Relaxed structures from a DFT study of these cases:
- bis(ethylcyclopentadienyl)ruthenium adsorbed on a full inhibitor layer of acetone (bound by acetone → C3H5O* + ½ H2; 4.4 per nm²) on bare Ru(0001)
- the reaction Ru(EtCp)2 → C14H17Ru* + H* (by C-H scission; Ru(EtCp)2 = bis(ethylcyclopentadienyl)ruthenium) at a full inhibitor layer of acetone (bound by acetone → C3H5O* + ½ H2; 4.4 per nm²) on bare Ru(0001)
- bis(ethylcyclopentadienyl)ruthenium adsorbed on a full inhibitor layer of acetone (bound by acetone → C3H5O* + ½ H2; 4.4 per nm²), less one molecule per cell, on bare Ru(0001)
- the reaction Ru(EtCp)2 → C14H17Ru* + H* (by C-H scission; Ru(EtCp)2 = bis(ethylcyclopentadienyl)ruthenium) at a full inhibitor layer of acetone (bound by acetone → C3H5O* + ½ H2; 4.4 per nm²), less one molecule per cell, on bare Ru(0001)

They can include metastable forms and reference structures, such as a clean host or a free molecule. Learned potentials proposed many of the starting structures, and made any amorphous part.

A slab (C35H53O7Ru101), relaxed in r2SCAN+rVV10 with the first 50 atoms held:
196
Lattice="13.485 0 0 -6.7425 11.6784 0 0 0 30" pbc="T T F"
Ru 0 1.557 6
Ru 2.697 1.557 6
Ru 5.394 1.557 6
Ru 8.091 1.557 6
Ru 10.788 1.557 6
Ru -1.349 3.893 6
Ru 1.348 3.893 6
Ru 4.045 3.893 6
Ru 6.742 3.893 6
Ru 9.439 3.893 6
Ru -2.697 6.229 6
Ru 0 6.229 6
Ru 2.697 6.229 6
Ru 5.394 6.229 6
Ru 8.091 6.229 6
Ru -4.046 8.564 6
Ru -1.349 8.564 6
Ru 1.348 8.564 6
Ru 4.045 8.564 6
Ru 6.742 8.564 6
Ru -5.394 10.9 6
Ru -2.697 10.9 6
Ru 0 10.9 6
Ru 2.697 10.9 6
Ru 5.394 10.9 6
Ru 1.348 0.779 8.126
Ru 4.045 0.779 8.126
Ru 6.742 0.779 8.126
Ru 9.439 0.779 8.126
Ru 12.136 0.779 8.126
Ru 0 3.114 8.126
Ru 2.697 3.114 8.126
Ru 5.394 3.114 8.126
Ru 8.091 3.114 8.126
Ru 10.788 3.114 8.126
Ru -1.349 5.45 8.126
Ru 1.348 5.45 8.126
Ru 4.045 5.45 8.126
Ru 6.742 5.45 8.126
Ru 9.439 5.45 8.126
Ru -2.697 7.786 8.126
Ru 0 7.786 8.126
Ru 2.697 7.786 8.126
Ru 5.394 7.786 8.126
Ru 8.091 7.786 8.126
Ru -4.046 10.121 8.126
Ru -1.349 10.121 8.126
Ru 1.348 10.121 8.126
Ru 4.045 10.121 8.126
Ru 6.742 10.121 8.126
Ru 0 1.55 10.242
Ru 2.684 1.553 10.245
Ru 5.396 1.58 10.245
Ru 8.086 1.571 10.24
Ru 10.797 1.559 10.23
Ru 6.735 3.908 10.247
Ru 2.691 6.234 10.245
Ru 5.408 6.215 10.231
Ru 1.357 8.571 10.25
Ru 4.038 8.559 10.247
Ru 6.754 8.578 10.243
Ru -0.003 10.892 10.209
Ru 2.696 10.884 10.246
Ru 5.4 10.896 10.244
Ru -1.346 3.892 10.259
Ru 1.347 3.892 10.256
Ru 4.053 3.887 10.254
Ru 9.439 3.898 10.26
Ru -2.699 6.218 10.26
Ru -0.002 6.229 10.256
Ru 8.096 6.219 10.252
Ru -4.021 8.576 10.252
Ru -1.348 8.55 10.255
Ru -5.378 10.887 10.26
Ru -2.722 10.894 10.258
Ru 6.752 0.756 12.241
Ru 9.391 0.794 12.247
Ru 5.42 7.793 12.245
Ru 12.105 0.725 12.316
Ru 1.345 0.772 12.275
Ru 4.064 0.862 12.307
Ru -0.012 3.099 12.301
Ru 2.679 3.105 12.316
Ru 5.382 3.088 12.35
Ru 8.083 3.061 12.321
Ru 10.78 3.092 12.315
Ru -1.334 5.435 12.317
Ru 9.428 5.429 12.332
Ru 1.367 5.453 12.301
Ru 4.066 5.473 12.278
Ru 2.761 7.741 12.334
Ru -2.662 7.771 12.297
Ru 0.039 7.792 12.329
Ru 8.099 7.801 12.27
Ru -1.311 10.097 12.289
Ru 4.044 10.122 12.29
Ru 6.749 10.144 12.329
Ru 6.791 5.486 12.385
Ru 1.344 10.123 12.386
Ru -4.088 10.057 12.476
H -2.659 10.956 13.13
H 8.825 1.01 14.113
H 4.163 5.664 14.11
C 7.153 6.921 14.063
H 4.089 10.297 14.132
C 0.017 10.491 14.084
C 4.451 11.401 14.109
H 4.241 1.034 14.158
C 4.819 2.035 14.24
C 3.55 6.66 14.206
H 7.965 7.731 14.173
H -1.058 10.126 14.19
C 8.493 2.088 14.268
O 10.667 2.967 14.431
O 2.761 3.145 14.432
O -0.028 3.198 14.374
C -1.225 5.285 14.429
O 8.958 5.384 14.375
O 1.499 5.538 14.394
O 0.474 8.163 14.35
O 6.617 10.53 14.378
C 7.665 5.637 14.506
H -1.914 7.972 14.549
C 0.903 9.409 14.485
H 6.259 7.293 14.57
C -3.992 10.143 14.621
H 0.118 11.433 14.63
H 10.474 0.316 14.663
C 5.752 11.416 14.7
H 5.69 1.767 14.84
H -2.248 5.27 14.826
H -0.757 6.192 14.815
H 4.217 7.289 14.799
H 1.799 0.479 14.855
H 7.597 1.965 14.878
C 3.871 2.861 14.948
C 2.369 6.255 14.94
C 9.57 2.737 14.99
C -0.496 4.148 15.019
H -3.434 7.396 15.231
C -4.282 11.398 15.257
H 6.891 3.844 15.412
C -2.592 8.067 15.423
H 2.794 9.079 15.477
C -3.087 9.471 15.532
C 6.928 4.916 15.595
C 1.887 9.672 15.592
H 2.159 10.727 15.628
H 12.24 1.607 15.662
H 5.909 5.291 15.665
C 12.699 0.644 15.876
H 0.26 0.77 16.136
C 4.102 3.349 16.349
H 4.136 4.439 16.37
C 2.192 6.553 16.398
C -3.487 11.566 16.432
C 9.481 3.046 16.455
C -0.326 4.071 16.511
H 9.777 4.082 16.63
H 7.429 5.09 16.555
H 1.22 7.021 16.559
H 7.159 7.36 16.567
H 1.425 9.407 16.552
H 5.731 9.625 16.632
C -2.725 10.374 16.597
H 12.182 0.207 16.738
H -1.719 6.54 16.698
C -1.842 7.62 16.675
H -0.85 8.076 16.721
H 5.014 2.953 16.791
H 0.503 3.409 16.76
H 2.982 7.186 16.795
Ru -4.806 9.882 16.78
H 8.488 2.87 16.86
H -1.243 3.659 16.943
H -0.176 5.058 16.943
H 2.196 5.602 16.938
H 10.189 2.396 16.98
H 3.241 3.052 16.953
H 3.283 0.756 17.073
C 7.327 8.191 17.228
C 6.568 9.396 17.272
H -2.026 10.176 17.397
H -2.397 7.915 17.568
C 8.342 8.277 18.221
C 7.115 10.227 18.292
H 9.07 7.513 18.451
H 6.757 11.205 18.575
C -5.258 9.542 18.884
H 2.906 0.236 19.313
H -3.449 9.522 19.979
C -4.44 9.979 20.058
C -4.3 11.488 20.203
H 1.471 0.289 20.337
H -4.891 9.569 20.971
H 3.056 0.063 21.069

A slab (C35H53O7Ru101), relaxed in r2SCAN+rVV10 with the first 50 atoms held:
196
Lattice="13.485 0 0 -6.7425 11.6784 0 0 0 30" pbc="T T F"
Ru 0 1.557 6
Ru 2.697 1.557 6
Ru 5.394 1.557 6
Ru 8.091 1.557 6
Ru 10.788 1.557 6
Ru -1.349 3.893 6
Ru 1.348 3.893 6
Ru 4.045 3.893 6
Ru 6.742 3.893 6
Ru 9.439 3.893 6
Ru -2.697 6.229 6
Ru 0 6.229 6
Ru 2.697 6.229 6
Ru 5.394 6.229 6
Ru 8.091 6.229 6
Ru -4.046 8.564 6
Ru -1.349 8.564 6
Ru 1.348 8.564 6
Ru 4.045 8.564 6
Ru 6.742 8.564 6
Ru -5.394 10.9 6
Ru -2.697 10.9 6
Ru 0 10.9 6
Ru 2.697 10.9 6
Ru 5.394 10.9 6
Ru 1.348 0.779 8.126
Ru 4.045 0.779 8.126
Ru 6.742 0.779 8.126
Ru 9.439 0.779 8.126
Ru 12.136 0.779 8.126
Ru 0 3.114 8.126
Ru 2.697 3.114 8.126
Ru 5.394 3.114 8.126
Ru 8.091 3.114 8.126
Ru 10.788 3.114 8.126
Ru -1.349 5.45 8.126
Ru 1.348 5.45 8.126
Ru 4.045 5.45 8.126
Ru 6.742 5.45 8.126
Ru 9.439 5.45 8.126
Ru -2.697 7.786 8.126
Ru 0 7.786 8.126
Ru 2.697 7.786 8.126
Ru 5.394 7.786 8.126
Ru 8.091 7.786 8.126
Ru -4.046 10.121 8.126
Ru -1.349 10.121 8.126
Ru 1.348 10.121 8.126
Ru 4.045 10.121 8.126
Ru 6.742 10.121 8.126
Ru 2.701 1.566 10.249
Ru 5.39 1.555 10.244
Ru 8.084 1.564 10.245
Ru 4.031 3.891 10.245
Ru 6.749 3.898 10.243
Ru -2.698 6.229 10.248
Ru 5.407 6.235 10.25
Ru 8.098 6.224 10.235
Ru -1.351 8.562 10.246
Ru -5.396 10.889 10.245
Ru -0.01 10.89 10.246
Ru 2.688 10.879 10.244
Ru 5.403 10.901 10.244
Ru -0.011 1.562 10.252
Ru 10.802 1.56 10.258
Ru -1.354 3.893 10.269
Ru 1.349 3.892 10.278
Ru 9.439 3.896 10.251
Ru -0.004 6.224 10.256
Ru 2.686 6.24 10.259
Ru -4.052 8.564 10.252
Ru 1.354 8.563 10.253
Ru 4.044 8.559 10.25
Ru 6.749 8.565 10.253
Ru -2.691 10.897 10.256
Ru 9.433 0.775 12.232
Ru 12.12 0.717 12.342
Ru 1.363 0.767 12.267
Ru 6.744 0.755 12.294
Ru -0.03 3.124 12.327
Ru 2.724 3.112 12.327
Ru 5.41 3.111 12.258
Ru 8.096 3.092 12.315
Ru 10.761 3.116 12.342
Ru -1.35 5.461 12.33
Ru 1.36 5.474 12.33
Ru 4.089 5.462 12.267
Ru 6.704 5.451 12.322
Ru 9.432 5.491 12.279
Ru -2.724 7.775 12.286
Ru -0.03 7.795 12.27
Ru 2.708 7.797 12.343
Ru 5.418 7.787 12.285
Ru 8.12 7.759 12.285
Ru -4.047 10.076 12.28
Ru -1.372 10.092 12.335
Ru 4.044 10.134 12.292
Ru 6.772 10.106 12.33
Ru 1.3 10.159 12.341
Ru 3.987 0.785 12.358
C 2.731 0.496 14.15
H 6.831 0.602 14.139
C 5.488 5.047 14.14
H 1.622 0.771 14.167
H 4.409 5.394 14.2
H 4.119 10.295 14.161
C 0.77 11.338 14.195
C 4.548 11.37 14.163
H 8.35 4.246 14.342
H 1.474 8.111 14.298
O 3.068 2.847 14.365
O -0.076 3.27 14.413
O 1.574 5.488 14.426
H 5.157 7.705 14.449
O -1.176 10.011 14.446
O 6.692 10.391 14.419
O 10.63 2.862 14.47
C 8.288 3.144 14.46
H 5.495 4.005 14.491
C -1.289 5.354 14.463
C 2.455 7.663 14.541
C 3.494 1.635 14.594
H 10.594 0.336 14.698
H -3.851 11.228 14.675
C 5.862 11.313 14.743
H -2.326 5.244 14.814
H 1.654 11.641 14.757
H -0.944 6.29 14.921
H 6.892 7.943 14.859
C -0.022 10.337 14.862
C 2.282 6.343 15.034
C 9.516 2.728 15.05
H 7.419 2.926 15.077
C -0.526 4.231 15.056
C 6.266 5.899 15.069
C 5.989 7.385 15.108
H 3.058 8.322 15.161
H 5.456 2.05 15.376
C 4.562 1.484 15.641
H 4.823 0.436 15.793
H 12.443 1.48 15.807
O 7.093 5.436 15.85
C 12.947 0.521 15.9
H 0.536 0.68 15.973
H 8.985 7.019 15.991
H 5.716 7.673 16.131
C 0.431 9.758 16.169
H 3.07 4.814 16.3
C 2.896 5.89 16.33
H 0.086 8.73 16.278
H 7.809 9.427 16.332
H 1.512 9.814 16.285
C 9.509 2.186 16.453
C -0.344 4.193 16.546
H 3.822 6.423 16.543
C -4.082 7.861 16.526
H 8.757 1.4 16.555
H 4.184 1.9 16.582
H 10.485 1.808 16.75
C -4.719 9.123 16.731
H 12.616 0.027 16.823
H 0.432 3.481 16.823
H -0.107 5.186 16.928
H -1.294 3.894 17.002
H -0.034 10.346 16.968
H 2.641 0.332 17.065
H 9.204 2.99 17.131
H 2.202 6.109 17.148
H -2.1 7.095 17.231
C -2.821 7.9 17.195
C -3.861 9.951 17.526
C -2.681 9.186 17.807
C -4.162 11.358 17.944
H 6.39 5.913 18.181
H -5.203 11.406 18.278
H 7.779 4.905 18.419
H -1.842 9.513 18.403
H 4.535 0.257 18.69
Ru -4.399 8.181 18.671
C 3.499 0.213 19.033
C 7.064 5.535 18.952
H 3.208 1.221 19.334
H 5.761 3.878 19.486
H 6.281 8.335 19.479
C 7.78 6.678 19.591
C 7.246 7.988 19.819
H -3.276 11.247 19.915
C 6.285 4.703 19.974
H 9.733 5.783 20.218
C 9.071 6.637 20.21
H 5.544 5.316 20.492
C 8.197 8.746 20.569
H 6.952 4.285 20.73
C -4.155 7.908 20.811
H -5.404 9.769 20.896
H -3.262 8.187 21.352

A slab (C32H48O6Ru101), relaxed in r2SCAN+rVV10 with the first 50 atoms held:
187
Lattice="13.485 0 0 -6.7425 11.6784 0 0 0 30" pbc="T T F"
Ru 0 1.557 6
Ru 2.697 1.557 6
Ru 5.394 1.557 6
Ru 8.091 1.557 6
Ru 10.788 1.557 6
Ru -1.349 3.893 6
Ru 1.348 3.893 6
Ru 4.045 3.893 6
Ru 6.742 3.893 6
Ru 9.439 3.893 6
Ru -2.697 6.229 6
Ru 0 6.229 6
Ru 2.697 6.229 6
Ru 5.394 6.229 6
Ru 8.091 6.229 6
Ru -4.046 8.564 6
Ru -1.349 8.564 6
Ru 1.348 8.564 6
Ru 4.045 8.564 6
Ru 6.742 8.564 6
Ru -5.394 10.9 6
Ru -2.697 10.9 6
Ru 0 10.9 6
Ru 2.697 10.9 6
Ru 5.394 10.9 6
Ru 1.348 0.779 8.126
Ru 4.045 0.779 8.126
Ru 6.742 0.779 8.126
Ru 9.439 0.779 8.126
Ru 12.136 0.779 8.126
Ru 0 3.114 8.126
Ru 2.697 3.114 8.126
Ru 5.394 3.114 8.126
Ru 8.091 3.114 8.126
Ru 10.788 3.114 8.126
Ru -1.349 5.45 8.126
Ru 1.348 5.45 8.126
Ru 4.045 5.45 8.126
Ru 6.742 5.45 8.126
Ru 9.439 5.45 8.126
Ru -2.697 7.786 8.126
Ru 0 7.786 8.126
Ru 2.697 7.786 8.126
Ru 5.394 7.786 8.126
Ru 8.091 7.786 8.126
Ru -4.046 10.121 8.126
Ru -1.349 10.121 8.126
Ru 1.348 10.121 8.126
Ru 4.045 10.121 8.126
Ru 6.742 10.121 8.126
Ru 2.705 1.543 10.239
Ru -0.003 1.559 10.242
Ru 5.4 1.559 10.215
Ru 10.788 1.565 10.247
Ru 5.385 6.227 10.246
Ru 8.092 6.216 10.245
Ru -4.053 8.567 10.236
Ru 1.352 8.559 10.213
Ru -2.703 10.89 10.249
Ru 5.398 10.897 10.247
Ru 8.089 1.559 10.267
Ru -1.355 3.883 10.26
Ru 1.345 3.898 10.256
Ru 4.038 3.895 10.257
Ru 6.741 3.891 10.257
Ru 9.439 3.89 10.271
Ru -2.709 6.219 10.259
Ru -0.014 6.219 10.253
Ru 2.686 6.234 10.258
Ru -1.337 8.565 10.256
Ru 4.037 8.554 10.258
Ru 6.737 8.58 10.253
Ru -5.412 10.89 10.27
Ru -0.01 10.908 10.26
Ru 2.697 10.903 10.258
Ru 1.384 0.814 12.298
Ru 6.749 0.771 12.288
Ru 9.418 0.76 12.276
Ru -0.035 3.121 12.274
Ru 2.665 3.066 12.28
Ru 5.388 3.083 12.298
Ru 8.081 3.103 12.339
Ru -1.345 5.437 12.277
Ru 1.345 5.441 12.34
Ru 4.021 5.434 12.33
Ru 6.718 5.455 12.288
Ru 9.457 5.49 12.325
Ru -2.689 7.792 12.272
Ru 2.691 7.808 12.285
Ru 5.378 7.786 12.279
Ru 8.059 7.758 12.349
Ru -4.064 10.11 12.272
Ru -1.376 10.097 12.327
Ru 1.341 10.112 12.321
Ru 4.033 10.116 12.316
Ru 4.076 0.746 12.357
Ru 12.123 0.747 12.357
Ru 10.784 3.12 12.361
Ru -0.006 7.773 12.355
Ru 6.759 10.146 12.357
O 2.331 2.035 14.116
C 7.128 6.822 14.119
C 4.448 11.514 14.119
C 4.745 1.72 14.207
H 6.907 5.706 14.214
C 0.808 8.687 14.154
H 4.128 10.42 14.221
H 4.842 2.838 14.268
O 9.417 6.145 14.313
O -1.506 9.348 14.266
H 1.035 9.792 14.273
C 3.392 1.218 14.365
H 3.751 6.61 14.423
C -0.59 8.381 14.42
O 6.642 10.619 14.382
H 8.378 1.808 14.456
C 8.284 2.907 14.5
O 10.625 3.271 14.486
O 1.474 5.227 14.451
C 3.824 5.514 14.505
C 8.509 7.095 14.481
C 5.831 11.652 14.525
H 10.469 0.472 14.633
H 6.364 7.408 14.642
H 1.534 8.078 14.69
H 5.518 1.207 14.78
C 2.585 4.994 15.007
H 7.405 3.159 15.094
C 9.515 3.419 15.061
H 4.693 5.239 15.102
H -1.931 6.856 15.132
H -4.545 11.25 15.055
H 3.476 8.609 15.178
C 3.115 0.099 15.33
H 0.515 1.368 15.308
H -3.672 8.607 15.271
H -0.209 6.494 15.381
C -0.958 7.286 15.383
H -2.799 11.068 15.356
C -0.499 1.024 15.512
H 12.31 1.88 15.483
C -4.652 8.17 15.477
H 8.077 8.955 15.463
H 8.386 0.006 15.642
C 3.667 8.562 16.242
H 2.969 0.516 16.337
H 3.369 3.448 16.253
C 2.566 4.188 16.269
H 1.607 3.691 16.397
C 9.51 4.074 16.406
H -1.029 7.711 16.393
H 5.631 9.607 16.38
H 12.969 0.579 16.516
H 8.677 4.775 16.472
H 8.869 7.723 16.481
H -0.355 10.106 16.487
H 10.45 4.592 16.587
C 1.887 11.677 16.696
H 10.602 1.068 16.807
C 4.822 9.099 16.885
H 2.761 4.856 17.115
H 1.895 7.458 17.065
H 9.352 3.305 17.171
C 2.839 7.958 17.238
C 9.797 0.552 17.308
C -0.295 10.514 17.5
H -1.023 11.336 17.531
Ru 3.025 10.085 17.651
C 1.068 11.092 17.714
H 7.18 10.198 18.072
C 4.716 8.843 18.289
H -1.687 9.062 18.302
C 3.487 8.136 18.501
H 0.019 8.63 18.518
C -0.694 9.458 18.522
C 9.709 0.307 18.714
H 5.988 11.256 18.828
C 6.608 10.371 18.986
C 1.748 11.281 18.96
C 5.739 9.168 19.332
H 10.431 0.607 19.458
H 3.12 7.794 19.457
H 6.382 8.29 19.477
H -0.72 9.871 19.532
H 7.319 10.584 19.786
H 1.398 10.951 19.926
H 5.231 9.333 20.286

A slab (C32H48O6Ru101), relaxed in r2SCAN+rVV10 with the first 50 atoms held:
187
Lattice="13.485 0 0 -6.7425 11.6784 0 0 0 30" pbc="T T F"
Ru 0 1.557 6
Ru 2.697 1.557 6
Ru 5.394 1.557 6
Ru 8.091 1.557 6
Ru 10.788 1.557 6
Ru -1.349 3.893 6
Ru 1.348 3.893 6
Ru 4.045 3.893 6
Ru 6.742 3.893 6
Ru 9.439 3.893 6
Ru -2.697 6.229 6
Ru 0 6.229 6
Ru 2.697 6.229 6
Ru 5.394 6.229 6
Ru 8.091 6.229 6
Ru -4.046 8.564 6
Ru -1.349 8.564 6
Ru 1.348 8.564 6
Ru 4.045 8.564 6
Ru 6.742 8.564 6
Ru -5.394 10.9 6
Ru -2.697 10.9 6
Ru 0 10.9 6
Ru 2.697 10.9 6
Ru 5.394 10.9 6
Ru 1.348 0.779 8.126
Ru 4.045 0.779 8.126
Ru 6.742 0.779 8.126
Ru 9.439 0.779 8.126
Ru 12.136 0.779 8.126
Ru 0 3.114 8.126
Ru 2.697 3.114 8.126
Ru 5.394 3.114 8.126
Ru 8.091 3.114 8.126
Ru 10.788 3.114 8.126
Ru -1.349 5.45 8.126
Ru 1.348 5.45 8.126
Ru 4.045 5.45 8.126
Ru 6.742 5.45 8.126
Ru 9.439 5.45 8.126
Ru -2.697 7.786 8.126
Ru 0 7.786 8.126
Ru 2.697 7.786 8.126
Ru 5.394 7.786 8.126
Ru 8.091 7.786 8.126
Ru -4.046 10.121 8.126
Ru -1.349 10.121 8.126
Ru 1.348 10.121 8.126
Ru 4.045 10.121 8.126
Ru 6.742 10.121 8.126
Ru 2.702 1.545 10.236
Ru -0.007 1.558 10.244
Ru 5.399 1.565 10.215
Ru 10.786 1.564 10.248
Ru 4.043 3.885 10.247
Ru 2.686 6.22 10.238
Ru 5.385 6.219 10.249
Ru 8.092 6.219 10.246
Ru -4.048 8.561 10.242
Ru -1.336 8.554 10.243
Ru 1.353 8.563 10.229
Ru -2.702 10.897 10.241
Ru 8.089 1.561 10.267
Ru -1.361 3.885 10.261
Ru 1.344 3.895 10.252
Ru 6.739 3.89 10.26
Ru 9.437 3.893 10.275
Ru -2.71 6.229 10.259
Ru -0.014 6.218 10.254
Ru 4.043 8.562 10.252
Ru 6.746 8.58 10.256
Ru -5.414 10.899 10.265
Ru -0.007 10.906 10.265
Ru 2.692 10.898 10.267
Ru 5.394 10.897 10.25
Ru 1.383 0.83 12.301
Ru 6.748 0.767 12.288
Ru 9.411 0.759 12.279
Ru -0.04 3.129 12.273
Ru 2.662 3.079 12.283
Ru 5.384 3.094 12.308
Ru 8.077 3.104 12.341
Ru -1.352 5.436 12.276
Ru 1.314 5.426 12.326
Ru 4.017 5.481 12.329
Ru 6.714 5.454 12.294
Ru 9.456 5.495 12.331
Ru -2.669 7.842 12.305
Ru 2.71 7.758 12.284
Ru 5.412 7.795 12.259
Ru -4.076 10.125 12.26
Ru -1.391 10.109 12.296
Ru 1.327 10.113 12.324
Ru 4.026 10.122 12.321
Ru 12.119 0.741 12.362
Ru 4.076 0.753 12.358
Ru 10.777 3.119 12.362
Ru 0.011 7.776 12.369
Ru 8.068 7.757 12.353
Ru 6.761 10.151 12.356
O 2.296 2.01 14.103
C 7.121 6.829 14.115
O -1.87 9.006 14.086
C 4.442 11.483 14.128
C 4.712 1.718 14.22
H 6.812 5.729 14.209
C 3.581 6.447 14.228
H 3.003 7.422 14.181
H 4.114 10.386 14.229
H 4.792 2.837 14.282
C 0.528 8.74 14.273
H 0.611 9.853 14.312
C 3.365 1.198 14.352
O 1.521 5.296 14.432
O 9.348 6.015 14.355
C -0.802 8.21 14.382
O 6.636 10.592 14.384
H 8.318 1.812 14.509
C 8.268 2.916 14.496
O 10.617 3.247 14.485
C 8.498 7.002 14.532
C 5.824 11.621 14.536
H 10.465 0.447 14.641
H 6.396 7.472 14.625
H 5.487 1.214 14.795
C 2.735 5.427 14.791
H 4.483 6.639 14.804
H 1.284 8.243 14.867
H -2.001 6.542 15.029
H -4.593 11.23 15.005
H 7.398 3.215 15.084
C 9.516 3.382 15.074
C 3.076 0.058 15.291
H 0.486 1.373 15.3
C -1.098 7.08 15.329
H -2.851 11.013 15.291
H -0.261 6.383 15.376
H -3.65 8.461 15.361
C -0.512 0.995 15.524
H 12.272 1.83 15.521
H 8.108 8.853 15.549
C -4.64 8.048 15.55
H 1.757 11.566 15.566
H 2.807 3.575 15.844
H 3.496 8.489 15.848
C 3.222 4.58 15.923
H 4.311 4.55 15.966
H -0.601 10.54 16.122
H 2.943 0.445 16.311
H -1.277 7.495 16.331
H 13 0.541 16.523
C 9.534 3.956 16.456
H 8.857 7.577 16.542
C 8.543 0.014 16.64
H 8.732 4.688 16.558
H 5.722 9.689 16.6
H 10.495 4.421 16.669
H 2.86 5.034 16.853
C 3.317 8.453 16.911
H 10.607 0.818 17.005
H 5.47 0.184 17.052
H 1.235 7.628 17.089
C -0.646 10.964 17.131
H 9.338 3.153 17.174
C 9.654 0.497 17.399
C 0.728 11.39 17.537
C 2.124 8.015 17.566
H 6.307 8.398 17.623
C 5.669 9.292 17.619
H -2.298 9.685 17.698
C 4.263 8.866 17.901
Ru 2.472 10.129 17.992
C -1.313 9.972 18.074
H -0.702 9.073 18.174
H 7.242 10.601 18.327
C 6.229 10.306 18.607
H 5.601 11.199 18.635
C 9.273 0.489 18.776
C 7.932 0.005 18.86
C 2.322 8.174 18.971
H -1.447 10.396 19.071
C 3.636 8.697 19.176
H 9.885 0.806 19.606
H 6.271 9.898 19.619
H 1.61 7.928 19.743
H 0.618 11.571 19.768
H 4.081 8.914 20.134

A slab (C18H30O6Ru100), relaxed in r2SCAN+rVV10 with the first 50 atoms held:
154
Lattice="13.485 0 0 -6.7425 11.6784 0 0 0 25" pbc="T T F"
Ru 0 1.557 6
Ru 2.697 1.557 6
Ru 5.394 1.557 6
Ru 8.091 1.557 6
Ru 10.788 1.557 6
Ru -1.349 3.893 6
Ru 1.348 3.893 6
Ru 4.045 3.893 6
Ru 6.742 3.893 6
Ru 9.439 3.893 6
Ru -2.697 6.229 6
Ru 0 6.229 6
Ru 2.697 6.229 6
Ru 5.394 6.229 6
Ru 8.091 6.229 6
Ru -4.046 8.564 6
Ru -1.349 8.564 6
Ru 1.348 8.564 6
Ru 4.045 8.564 6
Ru 6.742 8.564 6
Ru -5.394 10.9 6
Ru -2.697 10.9 6
Ru 0 10.9 6
Ru 2.697 10.9 6
Ru 5.394 10.9 6
Ru 1.348 0.779 8.126
Ru 4.045 0.779 8.126
Ru 6.742 0.779 8.126
Ru 9.439 0.779 8.126
Ru 12.136 0.779 8.126
Ru 0 3.114 8.126
Ru 2.697 3.114 8.126
Ru 5.394 3.114 8.126
Ru 8.091 3.114 8.126
Ru 10.788 3.114 8.126
Ru -1.349 5.45 8.126
Ru 1.348 5.45 8.126
Ru 4.045 5.45 8.126
Ru 6.742 5.45 8.126
Ru 9.439 5.45 8.126
Ru -2.697 7.786 8.126
Ru 0 7.786 8.126
Ru 2.697 7.786 8.126
Ru 5.394 7.786 8.126
Ru 8.091 7.786 8.126
Ru -4.046 10.121 8.126
Ru -1.349 10.121 8.126
Ru 1.348 10.121 8.126
Ru 4.045 10.121 8.126
Ru 6.742 10.121 8.126
Ru 2.701 1.545 10.237
Ru -0.007 1.557 10.246
Ru 5.397 1.567 10.213
Ru 10.787 1.563 10.249
Ru 2.684 6.221 10.24
Ru 8.092 6.218 10.247
Ru -4.048 8.558 10.241
Ru -1.336 8.551 10.243
Ru 1.351 8.564 10.229
Ru 4.044 8.562 10.249
Ru -2.702 10.896 10.24
Ru 5.394 10.897 10.25
Ru 8.088 1.565 10.269
Ru -1.359 3.886 10.26
Ru 1.345 3.896 10.254
Ru 4.042 3.889 10.253
Ru 6.739 3.89 10.26
Ru 9.437 3.891 10.274
Ru -2.709 6.227 10.257
Ru -0.013 6.219 10.257
Ru 5.384 6.217 10.25
Ru 6.747 8.578 10.257
Ru -5.413 10.9 10.264
Ru -0.008 10.905 10.264
Ru 2.69 10.897 10.266
Ru 1.383 0.829 12.305
Ru 6.742 0.767 12.284
Ru 9.406 0.759 12.275
Ru -0.037 3.129 12.274
Ru 2.662 3.078 12.286
Ru 5.384 3.094 12.308
Ru 8.08 3.093 12.346
Ru -1.351 5.436 12.277
Ru 1.316 5.426 12.328
Ru 4.012 5.492 12.343
Ru 6.715 5.451 12.297
Ru 9.456 5.49 12.33
Ru -2.671 7.841 12.304
Ru 2.712 7.766 12.285
Ru 5.411 7.793 12.257
Ru -4.077 10.123 12.258
Ru -1.393 10.106 12.293
Ru 1.326 10.114 12.32
Ru 4.029 10.122 12.316
Ru 12.114 0.738 12.362
Ru 4.076 0.751 12.356
Ru 10.784 3.117 12.356
Ru 0.013 7.78 12.376
Ru 8.07 7.752 12.352
Ru 6.763 10.147 12.352
O 2.303 1.996 14.108
C 7.128 6.813 14.113
O -1.901 8.982 14.074
C 4.46 11.451 14.142
C 4.725 1.724 14.206
H 6.808 5.714 14.203
C 3.572 6.538 14.235
H 2.976 7.502 14.201
H 4.132 10.349 14.212
H 4.801 2.844 14.269
C 0.494 8.75 14.298
H 0.558 9.861 14.339
C 3.382 1.194 14.352
O 1.543 5.322 14.421
O 9.344 5.981 14.362
C -0.827 8.198 14.383
O 6.649 10.554 14.391
H 8.441 1.673 14.46
C 8.32 2.774 14.491
O 10.645 3.241 14.476
C 8.501 6.97 14.543
H 6.408 7.461 14.62
C 5.833 11.564 14.576
H 10.48 0.398 14.671
H 5.504 1.224 14.781
C 2.765 5.471 14.761
H 4.478 6.738 14.803
H 1.247 8.253 14.898
H -2.012 6.515 15.017
H -4.528 11.197 15.024
H 7.436 2.999 15.091
C 9.539 3.317 15.064
C 3.12 0.063 15.307
C -1.117 7.062 15.324
H -2.783 11.045 15.329
H 0.489 1.308 15.362
H -0.271 6.377 15.374
H -3.648 8.429 15.373
C -0.508 0.924 15.58
H 12.271 1.753 15.593
C 8.849 8.012 15.564
H 8.111 8.814 15.568
H 2.915 3.578 15.73
C 3.282 4.596 15.861
H 4.371 4.612 15.916
H 2.964 0.466 16.317
H -1.302 7.471 16.327
C 9.528 3.906 16.44
H 13.003 0.452 16.571
H 10.444 4.463 16.628
H 8.663 4.558 16.558
H 8.866 7.535 16.553
H 2.883 4.978 16.807
H 9.431 3.098 17.172
